Relaxed structures from a DFT study of a P vacancy near the interface of pseudomorphic In0.5Ga0.5P on GaAs(001)

They can include metastable forms and reference structures, such as a clean host or a free molecule. Learned potentials proposed many of the starting structures, and made any amorphous part.

A periodic cell (As48Ga76In20P47, charge -1), relaxed in HSE06:
191
Lattice="11.3359 0 0 0 11.3359 0 0 0 33.8213" pbc="T T T"
Ga 0.005 0.012 0.637
Ga 5.672 0.017 0.638
Ga 2.841 2.849 0.61
Ga 8.505 2.846 0.604
Ga 0.005 5.681 0.638
Ga 5.672 5.679 0.637
Ga 2.837 8.516 0.604
Ga 8.507 8.515 0.608
As 1.412 1.446 2.046
As 7.08 1.448 2.047
As 4.268 4.241 2.049
As 9.934 4.239 2.044
As 1.412 7.116 2.046
As 7.079 7.113 2.045
As 4.266 9.909 2.044
As 9.935 9.908 2.047
Ga 2.834 0.003 3.444
Ga 8.503 0.004 3.443
Ga 2.835 5.673 3.443
Ga 8.503 5.671 3.443
Ga 0 2.837 3.482
Ga 5.67 2.838 3.485
Ga 0.001 8.505 3.484
Ga 5.668 8.505 3.482
As 4.248 1.409 4.885
As 9.915 1.409 4.885
As 1.423 4.259 4.883
As 7.092 4.258 4.887
As 4.248 7.077 4.885
As 9.916 7.077 4.885
As 1.423 9.926 4.886
As 7.092 9.926 4.883
Ga 2.831 2.829 6.304
Ga 8.499 2.827 6.307
Ga 5.665 5.661 6.31
Ga 11.334 5.662 6.308
Ga 2.831 8.495 6.306
Ga 8.499 8.496 6.304
Ga 5.666 11.329 6.307
Ga 11.333 11.33 6.309
As 1.415 1.41 7.725
As 7.081 1.407 7.727
As 4.248 4.238 7.728
As 9.919 4.24 7.725
As 1.415 7.076 7.727
As 7.083 7.077 7.726
As 4.251 9.907 7.724
As 9.917 9.908 7.728
Ga 11.33 2.819 9.15
Ga 8.496 5.652 9.148
Ga 2.829 11.32 9.145
Ga 5.658 2.814 9.152
Ga 2.827 5.652 9.153
Ga 5.662 8.487 9.15
Ga 11.33 8.486 9.151
Ga 8.495 11.32 9.153
As 4.243 1.392 10.572
As 9.915 1.401 10.568
As 1.411 4.228 10.571
As 7.078 4.228 10.561
As 4.247 7.068 10.568
As 9.914 7.066 10.567
As 1.415 9.901 10.563
As 7.077 9.898 10.571
Ga 2.821 2.802 12
Ga 8.49 2.811 11.992
Ga 5.66 5.639 11.987
Ga 11.325 5.642 11.993
Ga 2.827 8.482 11.994
Ga 8.491 8.476 11.996
Ga 5.654 11.305 12.001
Ga 11.333 11.314 11.988
As 1.407 1.381 13.421
As 7.078 1.385 13.406
As 4.242 4.223 13.401
As 9.897 4.233 13.41
As 7.083 7.04 13.407
As 1.414 7.055 13.402
As 4.238 9.888 13.425
As 9.913 9.899 13.398
Ga 5.659 2.804 14.824
Ga 11.302 2.8 14.823
Ga 2.823 5.631 14.835
Ga 5.655 8.44 14.827
Ga 11.324 8.472 14.812
Ga 8.497 11.305 14.838
Ga 8.489 5.636 14.87
Ga 2.823 11.304 14.869
As 1.373 4.224 16.224
As 7.096 9.839 16.216
As 4.255 1.409 16.25
As 9.884 1.411 16.259
As 7.067 4.197 16.268
As 4.26 7.013 16.257
As 9.922 7.076 16.255
As 1.387 9.857 16.252
Ga 5.702 11.272 17.61
Ga 11.299 11.301 17.65
Ga 2.794 2.836 17.653
Ga 8.462 2.8 17.743
Ga 5.659 5.587 17.726
Ga 11.314 5.64 17.68
Ga 2.82 8.422 17.662
Ga 8.497 8.459 17.71
P 1.446 1.324 18.912
P 4.217 9.912 18.868
P 7.078 1.293 19.003
P 4.176 4.221 19.036
P 9.861 4.295 19.015
P 1.466 6.958 19.003
P 7.125 6.975 19.013
P 9.841 9.975 19.001
Ga 3.111 0.195 20.214
In 0.049 2.807 20.415
Ga 2.842 5.611 20.435
In 0.057 8.544 20.408
In 5.676 8.537 20.412
Ga 8.452 11.318 20.432
In 5.146 2.261 20.45
Ga 8.43 5.579 20.452
P 7.022 4.034 21.691
P 1.694 10.051 21.698
P 9.787 1.428 21.802
P 4.132 7.093 21.8
P 9.778 7.106 21.794
P 1.687 4.098 21.875
P 7.042 10.076 21.89
In 0.068 0.02 23.149
In 5.702 5.62 23.149
In 5.34 0.49 23.173
Ga 8.448 2.858 23.185
In 0.057 5.644 23.171
Ga 2.852 8.574 23.171
Ga 8.453 8.58 23.201
Ga 3.145 2.709 23.366
P 1.565 1.427 24.639
P 7.202 1.451 24.645
P 9.8 4.273 24.586
P 1.548 7.133 24.588
P 7.197 7.098 24.588
P 4.144 10.022 24.57
P 9.832 9.959 24.59
P 4.192 4.341 24.725
Ga 8.523 0.029 26.012
In 0.011 2.874 26.011
Ga 8.52 5.705 26.006
In 0.003 8.526 26.015
In 5.683 8.573 25.968
Ga 2.823 -0.001 26.052
In 5.723 2.885 26.091
Ga 2.845 5.755 26.052
P 9.825 1.444 27.449
P 1.537 4.303 27.444
P 9.819 7.104 27.448
P 7.216 9.954 27.438
P 4.149 1.432 27.456
P 7.24 4.319 27.488
P 4.163 7.166 27.451
P 1.521 9.939 27.472
Ga 2.844 2.865 28.835
Ga 8.509 8.528 28.838
In 0.004 0.033 28.893
In 5.682 0.024 28.881
Ga 8.528 2.865 28.856
In 0.007 5.694 28.89
In 5.675 5.724 28.882
Ga 2.844 8.541 28.865
P 1.555 1.47 30.29
P 7.224 1.463 30.288
P 4.136 4.263 30.277
P 9.812 4.255 30.305
P 1.553 7.131 30.294
P 7.223 7.141 30.298
P 4.14 9.931 30.301
P 9.799 9.92 30.29
Ga 2.843 0.029 31.686
Ga 8.507 0.019 31.683
In 0.013 2.853 31.731
In 5.673 2.858 31.711
Ga 2.842 5.687 31.682
Ga 8.508 5.69 31.686
In 0.005 8.523 31.722
In 5.675 8.526 31.73
P 9.868 1.347 33.133
P 4.203 1.357 33.133
P 1.488 4.354 33.137
P 7.149 4.352 33.13
P 4.2 7.016 33.133
P 9.868 7.018 33.134
P 1.484 10.024 33.13
P 7.152 10.024 33.137

A periodic cell (As48Ga76In20P47, charge -2, net moment 1 μB), relaxed in HSE06:
191
Lattice="11.3359 0 0 0 11.3359 0 0 0 33.8213" pbc="T T T"
Ga 5.659 0.023 0.623
Ga 11.327 0.018 0.628
Ga 2.827 2.855 0.597
Ga 8.494 2.853 0.593
Ga 5.66 5.687 0.628
Ga 11.329 5.687 0.623
Ga 2.825 8.52 0.593
Ga 8.494 8.522 0.595
As 1.405 1.449 2.041
As 7.073 1.449 2.04
As 4.26 4.243 2.043
As 9.928 4.242 2.038
As 1.405 7.116 2.04
As 7.074 7.117 2.041
As 4.259 9.911 2.037
As 9.927 9.909 2.042
Ga 2.831 0.006 3.438
Ga 8.499 0.006 3.438
Ga 2.831 5.674 3.439
Ga 8.5 5.674 3.438
Ga 5.666 2.84 3.478
Ga 11.333 2.84 3.477
Ga 5.665 8.509 3.476
Ga 11.333 8.507 3.478
As 4.25 1.407 4.884
As 9.918 1.407 4.884
As 1.426 4.255 4.884
As 7.094 4.256 4.884
As 4.251 7.075 4.883
As 9.918 7.075 4.884
As 1.425 9.924 4.884
As 7.093 9.924 4.883
Ga 2.837 2.826 6.307
Ga 8.506 2.826 6.306
Ga 0.003 5.66 6.309
Ga 5.671 5.66 6.31
Ga 2.837 8.493 6.305
Ga 8.505 8.494 6.307
Ga 0.003 11.328 6.31
Ga 5.671 11.328 6.309
As 1.427 1.401 7.731
As 7.094 1.402 7.729
As 4.262 4.233 7.731
As 9.93 4.234 7.729
As 1.426 7.07 7.729
As 7.094 7.07 7.73
As 4.262 9.899 7.727
As 9.929 9.902 7.73
Ga 0.009 2.813 9.158
Ga 5.678 2.81 9.159
Ga 2.842 5.646 9.159
Ga 8.512 5.646 9.158
Ga 0.009 8.48 9.158
Ga 5.676 8.481 9.158
Ga 2.845 11.311 9.157
Ga 8.51 11.316 9.159
As 4.271 1.381 10.575
As 9.934 1.391 10.575
As 1.431 4.219 10.576
As 7.102 4.219 10.575
As 4.266 7.058 10.575
As 9.936 7.056 10.576
As 1.433 9.886 10.575
As 7.098 9.889 10.576
Ga 2.849 2.79 12.002
Ga 8.518 2.801 12.014
Ga 0.015 5.633 12.01
Ga 5.682 5.632 12.003
Ga 2.848 8.466 12.013
Ga 8.515 8.469 12.007
Ga 0.016 11.303 12.003
Ga 5.686 11.298 12.017
As 1.441 1.367 13.42
As 7.117 1.369 13.429
As 4.27 4.203 13.408
As 9.937 4.217 13.429
As 1.444 7.031 13.427
As 7.11 7.035 13.417
As 4.265 9.879 13.43
As 9.934 9.888 13.415
Ga 0.022 2.784 14.846
Ga 5.688 2.787 14.841
Ga 5.684 8.44 14.844
Ga 0.018 8.463 14.831
Ga 2.856 5.594 14.867
Ga 8.518 5.626 14.879
Ga 2.851 11.291 14.882
Ga 8.54 11.295 14.887
As 7.096 9.855 16.249
As 4.279 1.394 16.265
As 9.976 1.384 16.291
As 1.441 4.164 16.279
As 7.103 4.178 16.27
As 4.295 6.997 16.256
As 9.953 7.06 16.26
As 1.425 9.846 16.264
Ga 8.523 2.779 17.728
Ga 0.021 5.608 17.675
Ga 5.692 5.574 17.727
Ga 2.86 8.406 17.666
Ga 8.521 8.464 17.703
Ga 0.073 11.299 17.735
Ga 5.682 11.278 17.677
Ga 2.859 2.762 17.761
P 4.212 9.879 18.912
P 7.134 1.305 18.994
P 9.906 4.275 19.01
P 1.488 6.942 18.985
P 7.165 6.961 18.992
P 9.87 9.969 18.989
P 1.59 1.236 19.09
P 4.24 4.217 19.079
In 0.074 2.774 20.431
Ga 2.86 5.621 20.447
Ga 8.531 5.642 20.433
In 11.325 8.446 20.391
In 5.726 8.512 20.411
Ga 8.465 11.285 20.441
In 5.652 2.676 20.613
Ga 3.074 11.209 20.564
P 9.773 1.432 21.803
P 7.225 4.253 21.821
P 4.123 7.117 21.806
P 9.77 7.102 21.827
P 1.498 9.856 21.782
P 1.643 4.152 21.866
P 7.034 10.077 21.875
In 4.83 0.599 22.568
In 0.012 0.014 23.18
In 0.026 5.639 23.192
In 5.668 5.69 23.207
Ga 2.811 8.541 23.236
Ga 8.42 8.612 23.177
Ga 3.078 2.771 23.318
Ga 8.44 2.803 23.267
P 7.003 1.334 24.444
P 4.13 10.121 24.45
P 1.511 1.461 24.629
P 9.778 4.273 24.622
P 1.508 7.108 24.635
P 7.18 7.153 24.613
P 9.773 9.972 24.61
P 4.154 4.356 24.725
Ga 8.402 0.092 25.924
In 5.629 8.671 25.906
Ga 2.806 0.02 25.989
In 5.713 2.83 25.986
In 11.315 2.874 26.037
Ga 8.482 5.716 26.01
In 11.298 8.547 26.014
Ga 2.829 5.758 26.073
P 4.122 1.447 27.427
P 9.751 1.446 27.423
P 7.185 4.297 27.445
P 4.148 7.214 27.424
P 1.503 9.965 27.445
P 7.177 9.988 27.422
P 1.518 4.304 27.461
P 9.788 7.114 27.453
In 11.297 0.048 28.848
Ga 2.829 2.864 28.823
Ga 8.487 2.877 28.83
In 5.647 5.737 28.831
Ga 8.47 8.55 28.812
Ga 2.818 8.565 28.84
In 5.645 0.045 28.858
In 11.319 5.705 28.882
P 1.525 1.469 30.273
P 7.195 1.474 30.281
P 4.12 4.279 30.261
P 9.781 4.26 30.291
P 1.535 7.145 30.283
P 7.196 7.143 30.276
P 4.114 9.945 30.293
P 9.774 9.932 30.273
Ga 2.816 0.038 31.671
Ga 8.486 0.031 31.665
In 5.653 2.875 31.696
In 11.327 2.86 31.708
Ga 2.825 5.697 31.664
Ga 8.486 5.701 31.666
In 5.653 8.532 31.705
In 11.319 8.537 31.701
P 4.184 1.365 33.121
P 9.853 1.353 33.124
P 1.472 4.359 33.123
P 7.135 4.36 33.124
P 4.186 7.022 33.124
P 9.853 7.025 33.122
P 1.466 10.027 33.124
P 7.135 10.027 33.124

A periodic cell (As48Ga76In20P47, charge -2, net moment 1 μB), relaxed in HSE06:
191
Lattice="11.3359 0 0 0 11.3359 0 0 0 33.8213" pbc="T T T"
Ga 0.015 0.017 0.629
Ga 5.687 0.021 0.629
Ga 2.852 2.858 0.598
Ga 8.517 2.852 0.597
Ga 0.016 5.687 0.629
Ga 5.682 5.685 0.628
Ga 2.848 8.522 0.597
Ga 8.518 8.522 0.598
As 1.421 1.453 2.039
As 7.089 1.453 2.043
As 4.275 4.248 2.044
As 9.942 4.246 2.04
As 1.42 7.121 2.042
As 7.088 7.12 2.04
As 4.275 9.915 2.039
As 9.943 9.914 2.042
Ga 2.838 0.006 3.44
Ga 8.507 0.005 3.442
Ga 2.838 5.675 3.442
Ga 8.506 5.673 3.441
Ga 0.004 2.839 3.48
Ga 5.672 2.839 3.481
Ga 0.004 8.507 3.481
Ga 5.672 8.507 3.48
As 4.248 1.411 4.884
As 9.916 1.411 4.885
As 1.424 4.26 4.884
As 7.092 4.26 4.885
As 4.249 7.078 4.885
As 9.916 7.079 4.884
As 1.424 9.928 4.884
As 7.092 9.928 4.884
Ga 2.827 2.826 6.309
Ga 8.493 2.825 6.31
Ga 5.66 5.658 6.314
Ga 11.329 5.66 6.312
Ga 2.827 8.493 6.308
Ga 8.496 8.494 6.309
Ga 5.662 11.327 6.311
Ga 11.328 11.327 6.312
As 1.407 1.407 7.728
As 7.074 1.405 7.733
As 4.242 4.235 7.733
As 9.911 4.238 7.728
As 1.407 7.075 7.731
As 7.076 7.074 7.729
As 4.243 9.904 7.727
As 9.911 9.906 7.732
Ga 5.646 2.807 9.167
Ga 11.317 2.813 9.158
Ga 2.815 5.646 9.163
Ga 8.485 5.646 9.158
Ga 5.651 8.48 9.158
Ga 11.319 8.481 9.164
Ga 2.816 11.313 9.155
Ga 8.484 11.314 9.163
As 4.224 1.383 10.581
As 9.901 1.396 10.575
As 1.394 4.223 10.576
As 7.065 4.225 10.573
As 4.234 7.062 10.575
As 9.899 7.06 10.577
As 1.401 9.895 10.575
As 7.063 9.889 10.576
Ga 2.796 2.793 12.014
Ga 8.471 2.801 12.011
Ga 5.641 5.632 12.007
Ga 11.305 5.631 12.011
Ga 2.811 8.472 12.012
Ga 8.471 8.465 12.014
Ga 5.634 11.29 12.014
Ga 11.313 11.307 12.007
As 1.378 1.378 13.439
As 7.05 1.374 13.412
As 4.22 4.209 13.408
As 9.876 4.224 13.428
As 1.398 7.04 13.413
As 7.061 7.033 13.427
As 4.223 9.873 13.443
As 9.886 9.895 13.41
Ga 5.625 2.785 14.844
Ga 11.304 8.463 14.819
Ga 11.268 2.79 14.865
Ga 2.801 5.609 14.859
Ga 8.455 5.615 14.897
Ga 5.633 8.424 14.871
Ga 2.809 11.303 14.883
Ga 8.458 11.293 14.86
As 1.369 9.854 16.242
As 4.231 1.396 16.278
As 9.817 1.411 16.281
As 1.366 4.196 16.255
As 7.028 4.168 16.287
As 4.245 6.97 16.285
As 9.897 7.066 16.253
As 7.052 9.852 16.255
Ga 11.268 11.304 17.63
Ga 2.788 2.811 17.722
Ga 11.287 5.624 17.678
Ga 2.809 8.42 17.652
Ga 8.467 8.447 17.712
Ga 5.674 11.297 17.696
Ga 8.362 2.757 17.817
Ga 5.614 5.511 17.79
P 1.402 1.286 18.917
P 4.168 9.903 18.887
P 9.812 4.291 18.996
P 7.114 6.938 19.002
P 1.438 6.973 18.969
P 9.829 9.971 18.973
P 6.931 1.344 19.161
P 4.176 4.124 19.158
Ga 3.039 0.157 20.291
In -0.001 2.805 20.377
Ga 2.812 5.63 20.391
In 0.04 8.545 20.398
In 5.648 8.491 20.372
Ga 8.45 11.334 20.389
Ga 8.431 5.579 20.48
In 4.864 2.149 20.946
P 7.054 4.061 21.695
P 1.651 10.006 21.71
P 9.779 1.422 21.801
P 1.529 4.237 21.807
P 4.123 7.075 21.795
P 9.795 7.104 21.774
P 7.205 9.89 21.804
In 5.709 0.23 23.042
In 0.087 0.047 23.145
Ga 3.113 2.943 23.101
In 5.746 5.642 23.139
Ga 8.472 2.896 23.174
In 0.019 5.709 23.189
Ga 8.54 8.525 23.212
Ga 2.869 8.571 23.161
P 1.67 1.503 24.508
P 4.205 10.047 24.509
P 9.828 4.281 24.608
P 1.569 7.148 24.601
P 7.23 7.109 24.605
P 9.863 9.976 24.596
P 7.257 1.457 24.651
P 4.19 4.374 24.684
In 5.704 8.598 25.949
Ga 2.879 0.061 25.957
Ga 8.568 0.051 26.02
In 0.095 2.87 25.95
In 5.707 2.886 26.021
Ga 8.537 5.702 26.013
Ga 2.88 5.77 26.044
In 0.035 8.551 26.017
P 4.171 1.449 27.439
P 9.89 1.469 27.432
P 1.569 4.312 27.436
P 9.843 7.118 27.445
P 4.193 7.188 27.446
P 1.579 9.988 27.423
P 7.242 9.97 27.433
P 7.238 4.304 27.46
Ga 2.868 2.877 28.821
Ga 8.557 2.874 28.821
Ga 8.532 8.539 28.827
Ga 2.872 8.574 28.834
In 0.049 0.045 28.869
In 5.704 0.04 28.86
In 0.032 5.701 28.871
In 5.698 5.729 28.859
P 1.582 1.482 30.288
P 7.252 1.476 30.27
P 4.159 4.276 30.27
P 9.828 4.266 30.29
P 7.243 7.147 30.287
P 1.577 7.151 30.272
P 9.83 9.936 30.272
P 4.161 9.95 30.293
Ga 2.863 0.04 31.68
Ga 8.529 0.028 31.664
In 0.026 2.861 31.713
In 5.696 2.866 31.694
Ga 2.858 5.702 31.663
Ga 8.525 5.698 31.673
In 0.024 8.53 31.704
In 5.69 8.533 31.712
P 4.222 1.368 33.126
P 9.882 1.356 33.125
P 1.5 4.366 33.123
P 7.164 4.36 33.123
P 4.213 7.026 33.125
P 9.884 7.028 33.125
P 1.498 10.031 33.123
P 7.168 10.032 33.124

A periodic cell (As48Ga76In20P47, charge -3), relaxed in HSE06:
191
Lattice="11.3359 0 0 0 11.3359 0 0 0 33.8213" pbc="T T T"
Ga 5.652 0.024 0.622
Ga 11.32 0.02 0.626
Ga 2.818 2.856 0.598
Ga 8.488 2.854 0.59
Ga 5.654 5.689 0.627
Ga 11.323 5.688 0.622
Ga 2.819 8.522 0.59
Ga 8.487 8.523 0.594
As 1.4 1.448 2.044
As 7.069 1.449 2.041
As 4.255 4.243 2.044
As 9.924 4.242 2.039
As 1.401 7.116 2.041
As 7.069 7.116 2.043
As 4.254 9.911 2.039
As 9.923 9.91 2.043
Ga 2.829 0.007 3.437
Ga 8.497 0.007 3.438
Ga 2.829 5.676 3.438
Ga 8.498 5.674 3.437
Ga 5.664 2.841 3.478
Ga 11.331 2.842 3.477
Ga 5.663 8.51 3.475
Ga 11.332 8.508 3.477
As 4.251 1.406 4.883
As 9.919 1.407 4.883
As 1.427 4.255 4.884
As 7.095 4.256 4.884
As 4.252 7.075 4.883
As 9.919 7.074 4.883
As 1.427 9.923 4.884
As 7.094 9.924 4.883
Ga 2.841 2.827 6.307
Ga 8.509 2.827 6.305
Ga 0.007 5.661 6.309
Ga 5.675 5.661 6.309
Ga 2.841 8.494 6.305
Ga 8.508 8.495 6.306
Ga 0.007 11.329 6.309
Ga 5.675 11.328 6.309
As 1.432 1.401 7.729
As 7.102 1.401 7.725
As 4.268 4.233 7.728
As 9.936 4.232 7.727
As 1.432 7.069 7.727
As 7.1 7.07 7.728
As 4.268 9.899 7.726
As 9.935 9.901 7.728
Ga 0.017 2.814 9.159
Ga 5.688 2.811 9.155
Ga 2.851 5.647 9.159
Ga 8.52 5.646 9.158
Ga 0.018 8.48 9.157
Ga 5.684 8.481 9.159
Ga 2.853 11.312 9.157
Ga 8.519 11.316 9.159
As 4.285 1.381 10.567
As 9.945 1.389 10.574
As 1.443 4.218 10.573
As 7.112 4.217 10.571
As 4.276 7.056 10.573
As 9.947 7.055 10.571
As 1.443 9.884 10.571
As 7.11 9.887 10.573
Ga 2.869 2.791 12
Ga 8.53 2.801 12.016
Ga 0.028 5.634 12.01
Ga 5.695 5.63 12.004
Ga 2.86 8.467 12.015
Ga 8.53 8.467 12.008
Ga 0.03 11.301 12.005
Ga 5.698 11.298 12.015
As 1.468 1.362 13.408
As 7.128 1.367 13.424
As 4.285 4.204 13.409
As 9.954 4.215 13.424
As 1.458 7.03 13.424
As 7.126 7.031 13.411
As 4.281 9.879 13.424
As 9.949 9.885 13.412
Ga 0.055 2.782 14.833
Ga 5.704 2.786 14.847
Ga 5.701 8.437 14.842
Ga 0.036 8.462 14.837
Ga 2.873 5.6 14.875
Ga 8.534 5.622 14.881
Ga 2.873 11.29 14.887
Ga 8.551 11.292 14.886
As 7.109 9.848 16.244
As 4.296 1.392 16.269
As 10.009 1.38 16.257
As 1.462 4.162 16.275
As 7.121 4.177 16.269
As 4.316 7.001 16.257
As 9.969 7.056 16.258
As 1.453 9.839 16.264
Ga 8.567 2.77 17.702
Ga 0.044 5.607 17.679
Ga 5.701 5.566 17.74
Ga 2.894 8.413 17.688
Ga 8.534 8.457 17.708
Ga 0.083 11.293 17.721
Ga 5.707 11.278 17.688
Ga 2.888 2.773 17.776
P 7.212 1.288 18.943
P 4.227 9.898 18.941
P 9.92 4.275 18.999
P 1.521 6.929 18.988
P 7.173 6.964 18.992
P 9.901 9.951 18.979
P 1.577 1.247 19.068
P 4.29 4.195 19.096
In 0.073 2.776 20.441
Ga 8.541 5.64 20.435
In 0.005 8.424 20.393
In 5.753 8.526 20.443
Ga 8.481 11.252 20.442
Ga 2.89 5.593 20.459
In 5.728 2.575 20.605
Ga 3.019 11.234 20.564
P 9.771 1.429 21.801
P 7.234 4.253 21.794
P 4.127 7.119 21.809
P 9.797 7.078 21.825
P 1.48 9.85 21.789
P 1.64 4.144 21.884
P 7.073 10.066 21.903
In 4.609 0.855 22.504
Ga 8.433 8.585 23.147
In 11.328 0.008 23.192
In 0.036 5.63 23.199
In 5.657 5.659 23.195
Ga 2.825 8.562 23.244
Ga 8.425 2.806 23.261
Ga 2.968 2.728 23.409
P 6.985 1.327 24.427
P 4.15 10.173 24.407
P 9.762 4.282 24.629
P 1.509 7.119 24.638
P 7.162 7.147 24.601
P 9.753 9.959 24.615
P 1.409 1.455 24.716
P 4.119 4.354 24.732
Ga 8.377 0.098 25.91
In 5.601 8.685 25.867
Ga 2.795 0.008 25.971
In 5.699 2.826 25.964
Ga 8.458 5.724 26.003
In 11.29 8.549 26.01
In 11.243 2.884 26.09
Ga 2.825 5.77 26.076
P 4.107 1.447 27.422
P 7.165 4.296 27.446
P 4.142 7.227 27.428
P 7.157 9.981 27.414
P 9.703 1.436 27.461
P 1.502 4.311 27.468
P 9.774 7.116 27.454
P 1.494 9.961 27.454
In 5.631 0.044 28.843
In 11.287 0.048 28.844
Ga 2.817 2.865 28.814
Ga 8.451 2.879 28.843
In 5.634 5.741 28.823
Ga 2.807 8.565 28.841
Ga 8.454 8.553 28.802
In 11.305 5.71 28.882
P 1.516 1.47 30.275
P 7.168 1.47 30.295
P 4.108 4.282 30.262
P 9.765 4.263 30.297
P 1.524 7.146 30.292
P 7.186 7.144 30.278
P 4.104 9.949 30.298
P 9.759 9.932 30.276
Ga 2.807 0.04 31.669
Ga 8.474 0.031 31.663
In 5.633 2.878 31.698
In 11.316 2.862 31.702
Ga 2.815 5.697 31.662
Ga 8.476 5.705 31.666
In 5.644 8.534 31.7
In 11.306 8.54 31.698
P 4.173 1.365 33.13
P 9.845 1.354 33.125
P 1.463 4.357 33.126
P 7.126 4.361 33.127
P 4.178 7.023 33.126
P 9.845 7.027 33.127
P 1.457 10.028 33.127
P 7.127 10.026 33.128
